Ca on Al's site next to La on Al's site in alpha-Al2O3 (R-3c) (charge 0, spin 1/2, about C1 symmetry, nucleus: Al with 6 O at 1.80 to 1.99 Å, 1.96 Å from the atom with the most spin) was studied in DFT-HSE06 (remark: the isotropic part lacks core polarization), where its ²⁷Al isotropic hyperfine coupling constant equals -15.5 MHz and its ²⁷Al anisotropic hyperfine constant b (A∥ = a + 2b) equals 0.55 MHz.
K(Al) in AlN (aluminum nitride) (charge +1, spin 3/2, about C3v symmetry, nucleus: Al with 4 N at 1.88 to 1.90 Å, 3.25 Å from the atom with the most spin, mean of 3 alike) was studied in r2SCAN on HSE06 geometries (remark: a state with opposed spins is lower; the ground state is unsure; the isotropic part lacks core polarization), where its ²⁷Al isotropic hyperfine coupling constant equals 0.40 MHz and its ²⁷Al anisotropic hyperfine constant b (A∥ = a + 2b) equals 0.27 MHz.